Crystal  System  Method  Remark  Result
bare (001) face of TiSi₂ in the C54 structure (Strukturbericht notation)  reaction Ru(tmm)(CO)3 → Ru(tmm)(CO)2* + CO* (with further changes of bonds; Ru(tmm)(CO)3 = tricarbonyl(trimethylenemethane)ruthenium), 1.57 nm² supercell  rev-vdW-DF2//r²SCAN+rVV10  r2SCAN+rVV10 missed its lab check on barriers; a higher saddle may lie on the way; other bonds change too; the slab has a lower form  activation barrier (from the adsorbed state) 0.46 eV; transition-state energy (relative to the separated reactants) -2.26 eV
O vacancy near the amorphous SiO₂/amorphous InGaZnO₄ interface  2.2 Å deep in a-InGaZnO₄, measured from interface 1  HISS  one site in one model; a metastable level in HSE06; the same calculation in HSE06 missed its lab check  transition level above valence band of amorphous InGaZnO4 (+1/0) 2.34 eV
free pair of neutral neon and gallium atoms  lowest state identified, spin-unrestricted SCF  scalar-relativistic r²SCAN  -  net number of unpaired spins (0.15 Å apart) 1; net number of unpaired spins (0.2 Å apart) 1; net number of unpaired spins (0.25 Å apart) 3; net number of unpaired spins (0.3 Å apart) 1; net number of unpaired spins (0.35 Å apart) 1; net number of unpaired spins (0.4 Å apart) 1
gas-phase dissociation Rh(iPr-amd) → Rh + iPr-amd  iPr-amd: N,N'-diisopropylacetamidinato  r²SCAN-D4//ωB97X-D3(BJ)  not checked against measurements; a ground state's spin is unsure; an atom's spin-orbit lowering may be too small  bond dissociation energy at 0 K 2.98 eV
hydrogenated amorphous silicon carbide (SiC:H) with 42% H (modelled as Si40C44H60)  reaction Si-H + HCl → Si-Cl + H2 of one molecule with one Si-H bond, at one 1.48 Å bond picked as typical, with the attacked Si bonded to H at 1.48, C at 1.92, C at 1.93 and C at 2.03 Å, and the leaving H to 1 Si  rev-vdW-DF2 on r²SCAN+rVV10 geometries  barely checked against measurements; the glass is a bond-switching model; probably about 0.2 eV too low, to judge by coupled cluster on molecules  transition-state energy (relative to the free gas and the empty glass) 1.68 eV; activation barrier (from the molecule's lowest state beside the bond) 1.34 eV
OH-terminated α-cristobalite SiO₂(101), 4.9 single SiOH/nm²  reaction O-H* + AlMe2(OiPr) → O-AlMe(OiPr)* + CH4 (first ligand exchange), 1.63 nm² surface cell  RPBE//r²SCAN+rVV10  r2SCAN+rVV10 missed its lab check on barriers  activation barrier (from the adsorbed state) 0.57 eV; transition-state energy (relative to the separated reactants) 0.16 eV; reverse barrier (from the adsorbed products) 2.20 eV
AlN(0001) with three NH₂ and one NH₃ per four surface Al atoms  bis(cyclopentadienyl)dihydridomolybdenum adsorbed, 1.00 nm² supercell  r²SCAN+rVV10  the polar slab has an unscreened field  change in the cell's dipole moment on adsorption (positive if its positive end points outward) 0.19 e Å; zero-point correction to the adsorption energy 0.01 eV; harmonic entropy of adsorption (250 °C, 1 bar) -171 J/(mol K)
a regular In-O bond near the interface of amorphous Al2O3 on amorphous InGaZnO4  3.3 Å into the amorphous InGaZnO4 from interface 2, total charge 0, reaction: In-O + HF → In-F + H-O  RPBE  one path at one site in one model; the start was held apart, and is no minimum; the start is hardly a minimum; the path dips below its start; not checked against measurements  energy of the initial state relative to the neutral site alone and HF in the gas 0.64 eV